B6NSb5 (Pmm2) was studied in WC, where its theoretical band gap equals 0.00 eV.